First-principles data

1. otherwise clean 2×1-reconstructed Ge(001) with the first atom's dimer partner replaced by one C atom, reaction Cl* + H* → HCl(g) (recombinative desorption) at neighbouring atoms of two dimers in one row (Ge-Cl and Ge-H), periodic surface cell, 2.56 nm²: r2SCAN+rVV10 TS distance between the Cl and H atoms that become bonded 1.53 Å, transition-state interatomic distance of the Ge–H bond broken in the reaction 1.92 Å, transition-state interatomic distance of the Ge–Cl bond broken in the reaction 2.63 Å, lower bound on ν_imag at the transition state 483 cm^-1
2. hydrogen-covered Si(001)-(2×1) surface, apart from the reaction site, with one phosphorus atom in the nearest equivalent top-layer site that has no bond to the reaction site, reaction Cl* + H* → HCl(g) (recombinative desorption) at neighbouring atoms of two dimers in one row (Si-Cl and Si-H), P without H, 2.36 nm² supercell: r2SCAN+rVV10 TS distance between the Cl and H atoms that become bonded 1.36 Å, transition-state interatomic distance of the Si–H bond broken in the reaction 2.18 Å, transition-state interatomic distance of the Si–Cl bond broken in the reaction 3.30 Å, lower bound on ν_imag at the transition state 125 cm^-1
3. otherwise H-covered Si(110), reaction Cl* + H* → HCl(g) (recombinative desorption) at two top atoms that surface each other across a trough (Si-Cl and Si-H), 1.25 nm² cell: r2SCAN+rVV10 TS distance between the Cl and H atoms that become bonded 1.38 Å, transition-state interatomic distance of the Si–H bond broken in the reaction 2.05 Å, transition-state interatomic distance of the Si–Cl bond broken in the reaction 3.17 Å, lower bound on ν_imag at the transition state 350 cm^-1
4. pristine anatase TiO₂(101), etch step HCl(g) → Cl (on 1 Ti) + H (on 1 O) (HCl splitting its H-Cl bond, starting over Ti and O), 1.16 nm^2 surface supercell: r2SCAN+rVV10 chlorine-hydrogen distance in the transition-state geometry, for the bond that breaks 1.43 Å, minimum possible magnitude of the TS imaginary frequency 281 cm^-1
5. clean (001)-oriented slab of monoclinic WO₃, etch step HCl(g) → Cl (on 1 W) + H (on 1 O) (HCl splitting its H-Cl bond, starting over W and O), 1.08 nm^2 surface supercell: r2SCAN+rVV10 chlorine-hydrogen distance in the transition-state geometry, for the bond that breaks 1.46 Å, minimum possible magnitude of the TS imaginary frequency 224 cm^-1
6. otherwise clean Ge(001)-2×1, strained by +1.5% in its plane, reaction Cl* + H* → HCl(g) (recombinative desorption) at the two atoms of one dimer (Ge-Cl and Ge-H), 2.64 nm² cell: r2SCAN+rVV10 TS distance between the Cl and H atoms that become bonded 1.38 Å, transition-state interatomic distance of the Ge–H bond broken in the reaction 2.15 Å, transition-state interatomic distance of the Ge–Cl bond broken in the reaction 2.69 Å, lower bound on ν_imag at the transition state 41 cm^-1
7. otherwise H-covered Si(110), reaction SiCl3* + H* → SiCl2* + HCl(g) (elimination from an adsorbed fragment; the group's Cl leaves with the other site's H, and its Si atom bonds to that site) at two bonded surface atoms (Ge-SiCl3 and Ge-H), 1.25 nm² cell: r2SCAN+rVV10 (remark: the saddle may be that of another motion) saddle-point distance R(Cl···H) of the bond formed in the reaction 1.34 Å, saddle-point distance R(Si···Ge) of the bond formed in the reaction 3.43 Å, saddle-point distance R(Si···Cl) of the bond broken in the reaction 3.93 Å, saddle-point distance R(Ge···H) of the bond broken in the reaction 2.22 Å
8. otherwise H-covered Si(001)-2×1, with one Ga atom in the nearest like top site that isn't bonded to the site, reaction Cl* + H* → HCl(g) (recombinative desorption) at the two atoms of one dimer (Si-Cl and Si-H), no H on Ga, 2.36 nm² cell: r2SCAN+rVV10 (remark: the saddle may be that of another motion) TS distance between the Cl and H atoms that become bonded 1.28 Å, transition-state interatomic distance of the Si–H bond broken in the reaction 4.03 Å, transition-state interatomic distance of the Si–Cl bond broken in the reaction 3.15 Å, lower bound on ν_imag at the transition state 106 cm^-1